DFT results

InLiS2 in No. 166; r2SCAN; net magnetic moment: 0.00 μB per atom
Mg2MnMoO6 in No. 146; r2SCAN+U+rVV10; volume: 10.6 Å³ per atom
SrMgVN3 in C2/c; r2SCAN; density: 4.57 g/cm³; energy above competing phases: 87 meV/atom; cohesive energy: 4.93 eV/atom
F8Lu2Pb in No. 12; HSE06; calculated band gap: 7.38 eV
hexagonal GaMnPt in No. 194; PBE; density: 11.75 g/cm³; energy above competing phases: 12 meV/atom; cohesive energy: 4.45 eV/atom; states at Fermi level: 0.54 per eV per atom
Au2CeSi2 in No. 139; PBE; largest atomic moment: 0.79 μB; magnetisation: 0.00 T; size of the spin polarisation at Fermi level: 0.0 %; lead of parallel spins over the best other order: -11 meV per magnetic atom [experiment: ordered moment 1.29 μB (for Ce, neutron diffraction)]
AsB2RuTi4 in No. 140; r2SCAN; volume: 12.8 Å³ per atom
Ca3PCl3 in Pm-3m; evGW0 from PBE; least direct gap by evGW0: 3.98 eV